- Co2CrGaO6 (R3, No. 146), +0.8% biaxial strain in the (0001) plane: DFT-PBEsol strain normal to the (0001) plane -0.857 %
- YNi3Si2 (P6/mmm, No. 191): hybrid DFT (HSE06) volume 13.7 Å³/atom